Simulation summary

formula	space group	functional	3d-projected local density of states at the Fermi level per eV per chromium atom	4d-projected local density of states at the Fermi level per eV per zirconium atom	4p-projected local density of states at the Fermi level per eV per selenium atom
chromium zirconium selenide Cr$_{2}$ZrSe$_{4}$	#12	DFT-r2SCAN	0.49	0.77	0.14